Compound  Space group  Method  Result
CaLaTeSe  R3m  r²SCAN+rVV10  imaginary part of the interband dielectric function at 0.5 eV 7.5; imaginary part of the interband dielectric function at 0.75 eV 5.5; imaginary part of the interband dielectric function at 1 eV 5.0; imaginary part of the interband dielectric function at 1.25 eV 2.0; imaginary part of the interband dielectric function at 1.5 eV 1.4; imaginary part of the interband dielectric function at 2 eV 1.7
AuPt$_{6}$Mo  P4/mmm, #123  r2SCAN meta-GGA  N_4d(E$_{F}$) of Mo in states/(eV·Mo atom) 1.35; N_5d(E$_{F}$) of Pt in states/(eV·Pt atom) 0.77; N_5d(E$_{F}$) of Au in states/(eV·Au atom) 0.33